How well do first-principles methods describe orthorhombic perovskite CsCaI3?

Density
- calculated, r2SCAN meta-GGA: 3.98 g/cm³
- calculated, DFT (PBEsol): 4.331 g/cm³
- calculated, r²SCAN+rVV10: 4.13 g/cm³
- expt.: 4.1 g/cm³ (single crystal)